First-principles data

| compound | space group | case | theory | result |
|---|---|---|---|---|
| Co4GeSi3 | Pm | - | revPBE | density of states within about 0.2 eV of the Fermi energy 0.469 states/eV per atom; spin polarization around the Fermi energy -24.98 %; highest spin moment of any atom 0.429 μB |
| Ni1 Pd1 Si2 | P21 | +1% (010) biaxial strain, out-of-plane dimension fixed | GGA-PBE | density of states within about 0.2 eV of the Fermi energy 0.339 states/eV per atom; strain energy 2.616 meV atom⁻¹; mean in-plane stress σ_∥ (positive = tensile) 3.115 GPa |